isolated system of one neutral hydrogen atom and one neutral cadmium atom, pair energy minus the sum of the isolated-atom energies, lowest state found; scalar-relativistic LDA (remark: not checked against measurements); interaction energy (1.2 Å apart) 2.004 eV; interaction energy (1.3 Å apart) 0.628 eV; interaction energy (1.4 Å apart) -0.216 eV; interaction energy (1.5 Å apart) -0.707 eV
ScBr2* + H* → ScBr* + HBr* step on the (111) surface of Al3Sc with mixed Al/Sc termination; harmonic transition-state theory on optB88-vdW//rev-vdW-DF2 (remark: the same calculation in rev-vdW-DF2 missed its lab check on barriers; no saddle was found on the path); log10 of the forward rate constant in s⁻¹ (200 °C, per site at unit coverages) -16.7; log10 of the forward rate constant in s⁻¹ (300 °C, per site at unit coverages) -11.2; log10 of the forward rate constant in s⁻¹ (400 °C, per site at unit coverages) -7.2; log10 of the backward rate constant in s⁻¹ (300 °C, per site at unit coverages) 12.4
gaseous ZnCl2(OMe2), name: dichloro(dimethyl ether)zinc; ωB97M-V//ωB97X-D3(BJ); change in the cation's energy on relaxing from the neutral's geometry -0.72 eV
interstitial H in amorphous In-Ga-Zn oxide (In:Ga:Zn = 1:1:4); HSE06 (relaxed in HSE06) (remark: a learned potential made the glass; not checked against measurements; some of its traps are shallow in r2SCAN, and may ionise in a larger cell); standard deviation over sites of the energy as a hydroxyl beside two trapped electrons less that as a hydride (charge -1) 0.38 eV
polar orthorhombic hafnium oxide (Pca21, No. 29), Hf vacancy, charge -1, spin 1/2, about C1 symmetry, nucleus: Hf with 7 O at 2.06 to 2.39 Å, 3.23 Å from the atom with the most spin; HSE (remark: the state is in doubt; the electron may be partly the host's own; the isotropic part lacks core polarization); principal ¹⁷⁷Hf hyperfine value (smallest in size) -4.83 MHz; principal ¹⁷⁷Hf hyperfine value (middle in size) -4.95 MHz; principal ¹⁷⁷Hf hyperfine value (largest in size) -5.25 MHz
amorphous In-Zn-O with In:Zn = 1:3, H atom (neighbours Zn at 1.70 Å (which has 2 O), Zn at 1.71 Å (3 O); nearest O at 2.91 and 2.93 Å) at an O vacancy holding two H (charge +1; as two H on metals; the missing O was bonded to 4 Zn; nearest metals Zn at 1.7 Å, Zn at 2.0 Å, Zn at 2.5 Å, Zn at 3.2 Å and Zn at 3.5 Å); r²SCAN (remark: a learned potential made the glass; the structure isn't a minimum in HSE06; this form is never the stable one in HSE06); net s spin on the atom (in its PAW sphere) 0.007 electrons
amorphous InGaZnO4 of low density (4.75 g/cm³), Ga atom (bonded to 4 O at 1.79 to 1.95 Å), defect-free, quenched sample 4; r²SCAN (remark: such values missed their lab check; a learned potential made the glass); quadrupole coupling C_Q of ⁷¹Ga -20.6 MHz; field-gradient asymmetry η 0.73
BeO (wurtzite), Zn content 4.17% of cation sites, zero pressure, one Be46Zn2O48 SQS; HSE (remark: this method missed its lab check); calculated band gap (counting any defect levels) 8.6 eV
hydroxylated wurtzite ZnO(0001), with 5.6 bridging OH per nm², surface Zn atom (bonded to 4 O; 1.3 Å below the adsorbate-free surface's top heavy atom; one of 2 alike) beside reacted EtOH (split into C2H5O (on Zn) and H (on O)), coverage 0.92 per nm²; HSE06 ΔSCF on r2SCAN+rVV10 geometries (remark: the slab has an unscreened polarization field; the slab's own field lowers the top's lines by roughly 0.2 eV against the substrate's; its calibration, in a metal, may not carry over; other products may be lower); core-level Zn 2p3/2 binding energy (from the vacuum level of the adsorbate-free surface, calibrated to one measured line) 1024.77 eV
the reaction Al(CH3CH(CH2)CH3)(Cp)* → Al(CH3CH(CH2)CH3)* + (Cp)* on Al/Ni-terminated NiAl(110); harmonic transition-state theory on optB88-vdW//rev-vdW-DF2 (remark: the same calculation in rev-vdW-DF2 missed its lab check on barriers; the saddle is mainly another motion than the bond's breaking); log10 of the forward rate constant in s⁻¹ (200 °C) 7.6; log10 of the forward rate constant in s⁻¹ (300 °C) 8.3; log10 of the forward rate constant in s⁻¹ (400 °C) 8.8; log10 of the backward rate constant in s⁻¹ (300 °C, per site at unit coverages) 9.5
cubic copper (Fm-3m, No. 225), W impurity; optB86b-vdW on r2SCAN geometries (remark: the same calculation in r2SCAN missed its lab check on differences between solutes); equilibrium activation energy of diffusion by vacancies, from its most stable site 2.18 eV
tetragonal titanium aluminide (P4/mmm, No. 123), N interstitial, energetically preferred site, N with 2 Al and 4 Ti neighbors, NH3 as the N source, H2 released; RPBE on rescaled r2SCAN geometries (remark: not checked against measurements; run without spin, though r2SCAN would give the crystal moments); solution energy (without zero-point energy) -0.86 eV; solution energy (with zero-point energy from r2SCAN) -1.27 eV